| compound | symmetry | case | theory | remark | result |
|---|---|---|---|---|---|
| decomposition of SiIN(CH3)2* into SiN(CH3)2* and I* over the Mo/Si-terminated (110) facet of MoSi2 in its tetragonal phase | - | - | optB88-vdW//rev-vdW-DF2 | not checked against measurements; an adsorbate has partly split | reaction energy with each species adsorbed separately -0.07 eV |
| reaction Ni(CH2CHCH2)(Cp)* → Ni(CH2CHCH)(Cp)* + H* on Ni-terminated δ-Ni2Si(100) (axes b < a < c) precovered with 7.6 H per nm² | - | A = 1.05 nm² | harmonic transition-state theory on rev-vdW-DF2 | this method missed its lab check on clean surfaces' barriers; the layer rearranges into a higher form than its reference, and a lower one may exist; an adsorbate's ring lies on the surface, and has nearly left its metal; the barrier may be too high, as the path starts above the reactants' lowest state; may be too fast, as any rise to the separated fragments isn't counted | log10 of the rate constant of the forward reaction in s⁻¹ at 200 °C 3.6; log10 of the rate constant of the forward reaction in s⁻¹ at 300 °C 5.3; log10 of the rate constant of the forward reaction in s⁻¹ at 400 °C 6.4 |
| 4H-silicon carbide | P63mc, #186 | C monovacancy neighboring F replacing C (V_C–F_C), hk configuration on the C sublattice, M = 0 μB (q = +1) and 1 μB (q = 0), metastable geometry in the 0 charge state | DD-r²SCAN | it has rearranged away from the named sites; such barriers missed their lab check, and real ones can be far lower | activation barrier for capture of an electron at charge +1, Marcus model 0.15 eV; hole capture barrier from Marcus theory (initial charge state 0) 1.93 eV |
| gas-phase dissociative ionization e⁻ + NbCl4(NHtBu) → NbCl4⁺ + NHtBu + 2 e⁻ | - | - | r²SCAN-D4//ωB97X-D3(BJ) | not checked against measurements | minimum energy thermochemically required for the reaction at 0 K 10.23 eV |
| the gas-phase reaction Ni(PF3)3 → Ni(PF3)2 + PF3 | - | - | a collision-limit estimate on ωB97M-V//PBE0-D3(BJ) | not checked against measurements | log10 of the upper-bound first-order rate constant (s⁻¹) in the high-pressure limit at 200 °C 3.3; log10 of the upper-bound first-order rate constant (s⁻¹) in the high-pressure limit at 300 °C 6.0; log10 of the upper-bound first-order rate constant (s⁻¹) in the high-pressure limit at 400 °C 7.9 |
| the aqueous reaction SiH2(CH3)2 + H2O → SiH(OH)(CH3)2 + H2 | - | undissociated molecules at 1 mol/L in pure water, no explicit solvent | ωB97M-V/C-PCM//B3LYP-D4 | checked against only a few measurements | Gibbs free energy of reaction at 25 °C -80.2 kJ mol⁻¹ |
| perovskite BaZrO3 with 1 Zn for Zr and 2 La for Ba in 8 formula units | - | lowest arrangement found, stress-free, space group P1, pseudocubic axes a ≤ b ≤ c | r²SCAN+rVV10 | not checked against measurements | lattice parameter along the a axis 4.145 Å; b-axis length 4.156 Å; lattice constant c 4.162 Å; formula-unit volume 71.70 Å³; average cation–anion–cation bond angle between linked octahedra 163.4 °; maximum absolute deviation of the lattice angles α, β, γ from 90° 0.1 ° |
| (0001) face of bare ruthenium | - | ordered monolayer of the phosphonic acid C12H27O3P (R-PO(OH)2 → RPO3H* + ½ H2, R = dodecyl), surface density 4.54 molecules per nm², 2 in each cell | optB88-vdW on rev-vdW-DF2 geometries | not checked against measurements; noisy by about 0.05 eV | bare-substrate work function 5.32 eV |
| wurtzite AlN | P63mc | Li on Al's site next to Y on Al's site, charge -1, spin 1/2, about Cs symmetry, nucleus: N with 3 Al at 1.82 to 1.84 Å and 1 Li at 1.95 Å, 3.08 Å from the atom with the most spin, mean of 2 alike | r²SCAN on HSE06 geometries | the sign means little, as η is near 1 | C_Q(¹⁴N) -0.46 MHz |
| clean (111) surface of Pt | - | reaction Me* → CH2* + H* (ligand's decomposition on a metal; following CH4 → Me* + H), surface supercell of 1.07 nm² | r²SCAN+rVV10 | not checked against measurements; its electronic state is in doubt | Δ_rE 0.09 eV |
| rock-salt TaC | Fm-3m | Ni on Ta's site | r2SCAN | not checked against measurements | trace of the relaxation volume tensor -0.2 Å³; dE_f/dε for biaxial strain in the (001) plane, tension positive 5 meV/%; strain derivative of the defect formation energy under uniaxial tension along [100] 2 meV/% |
| the reaction Al(CH3)* → Al* + CH3* on Al/Rh-terminated RhAl(110) precovered with 5.9 P per nm² | - | 1.01 nm² cell | RPBE//rev-vdW-DF2 | this method puts whole depositions too far uphill; the surface itself rearranges | reaction energy with each species adsorbed separately 0.14 eV |
| dissociation of adsorbed N2H4 into 2 adsorbed NH2 on Rh(211) with 9.4 preadsorbed NH per nm² | - | A = 1.07 nm² | harmonic transition-state theory on rev-vdW-DF2 | this method missed its lab check on clean surfaces' barriers; the barrier may be too high, as the path starts above the reactants' lowest state; the layer rearranges into a higher form than its reference, and a lower one may exist; any barrier to entering the layer is left out | log10 γ (reaction probability per gas-phase collision with the surface, no blocking by the layer, 300 °C) -4.9 |
| Si vacancy with added H near the interface of HfO2/SiO2 on Si(001) | - | 3.0 Å deep in Si, interface 1, top SiO2/Si(001) interface | HSE06 | one site in one model; this method missed its lab check | Fermi-contact term A_iso for Si-29, atom of highest spin density, q = 0 -266.5 MHz |
| Ge(110), with one H on each top Ge atom | - | etch step Br2(g) → Br (held as an anion, near the surface but with no covalent bond to it) + Br (on the site's own Ge and its neighbour Ge), with the surface's Ge-Ge parted (the first reaction of Br2 near the Ge-Ge back bond of (*Ge)(*GeH)2GeBr), 1.36 nm² cell | rev-vdW-DF2//r²SCAN+rVV10 | not checked against measurements | E_ads of the reactant prior to reaction (more negative = stronger binding) -0.41 eV; reaction energy from the separated reactants to the product 0.20 eV |
| SiHI2 adsorbate on Co/Si-terminated CoSi(100) with a preadsorbed iPr-amd density of 1.3 nm⁻² | - | 1.56 nm² cell, iPr-amd: N,N'-diisopropylacetamidinate | r²SCAN+rVV10//rev-vdW-DF2 | the same calculation in rev-vdW-DF2 missed its lab check on clean surfaces; a bond is so stretched that an adsorbate may be little more than its pieces; the slab's lower magnetic state isn't used; the clean surface's cell may differ in width | weakening of adsorption relative to the clean surface (positive if weaker) 0.13 eV |
| encounter complex in the gas-phase protolytic reaction of Sn(CH3)F3 with HF yielding SnF4 and CH4 | - | multiplicity: singlet | PW6B95-D3(BJ)//ωB97X-D3(BJ) | not checked against measurements | ΔH_298 with respect to the isolated reactants -27.6 kJ mol⁻¹ |
| Sr/Ge co-doped zinc-blende AlN (16.7% Sr and 16.7% Ge, as fractions of cation sites) | - | fully relaxed, single Al32Sr8Ge8N48 SQS | r²SCAN+rVV10 | - | mean atomic charge of Al from Bader analysis 2.48 e; mean atomic charge of Ge from Bader analysis 1.98 e; mean atomic charge of Sr from Bader analysis 1.42 e; mean atomic charge of N from Bader analysis -2.22 e |
| α-cristobalite SiO2(101) with a single-silanol density of 4.9 nm⁻² | - | band of the bend of OH bonded to Hf and Si (one mode per cell) at the reacting site after the step Hf-O-H* + SiMe3(NMe2) → Hf-O-SiMe3* + HNMe2 (earlier: HfCl4 binds at O-H and loses Cl as HCl, then H2O replaces the grafted group's Cl with OH, releasing HCl (three times)), simulation cell of 1.6 nm² | PBEsol | such values missed their lab check in r2SCAN+rVV10; another conformer than in r2SCAN+rVV10; the product may have lower forms | ν̃_harm 947 cm^-1 |
| indium antimonide | F-43m, #216 | brittle cleavage parallel to the (111) crystallographic plane, complementary In- and Sb-terminated surfaces, initial interplanar distance 2.84 Å at the cleavage plane | PBEsol on rescaled r²SCAN geometries | not checked against measurements; may depend on the slab's thickness | rigid W_sep (both faces together, unrelaxed) 1.598 J/m² |
| clean (110) surface of molybdenum | - | N atom (in C10H24N3W; bonded to 2 C and W) of reacted W(NtBu)2(NMe2)2 (split into C10H24N3W (on Mo) and C2H6N (on Mo)), 0.65 nm⁻² coverage | PBEsol ΔSCF on r²SCAN+rVV10 geometries | its lab check passed, but had no case like this; other products may be lower | N 1s core-level binding energy (CLBE, Fermi-level reference, aligned to one measured peak) 398.63 eV |
| hafnium silicate | I41/amd, #141 | Ti replacing Hf neighboring P replacing Si (Ti_Hf–P_Si), charge -2, spin 1/2, about C1 symmetry, nucleus: O with 1 Si at 1.62 Å, 1 Ti at 2.11 Å and 1 Hf at 2.21 Å, 2.11 Å from the atom with the most spin | PBEsol on HSE06 geometries | - | ¹⁷O hyperfine coupling (A_xx + A_yy + A_zz)/3 6.04 MHz; uniaxial hyperfine constant b of the oxygen-17 nucleus (A∥ = a + 2b) -1.07 MHz; Voronoi spin population of the atom 0.015 electrons |
| the aqueous equilibrium [TeO(HO2)2(OH)3]⁻ ⇌ [TeO2(HO2)2(OH)2]²⁻ + H⁺ | - | ligand, in any protonation state: peroxide | LC-ωPBE-D3(BJ)/SMD//B3LYP-D4 with no outer waters and a literature proton hydration energy | the same calculation in ωB97M-V/SMD missed its lab check; the method's mean absolute error on like measurements is 4.1 log units | ionisation constant pKa at 25 °C 11.7 |
| bilayer of GaSe-type GaInSe2 (Se-Ga-In-Se from the bottom) on SnSe2 in AbC BaaB stacking | - | stacking order: bottom → top, anions: uppercase, in-plane lattices: strained to match | rev-vdW-DF2 | not checked against measurements | valence-band maximum (VBM) vs. vacuum above the slab -6.103 eV; vacuum-aligned CBM (top-side vacuum reference) -5.737 eV |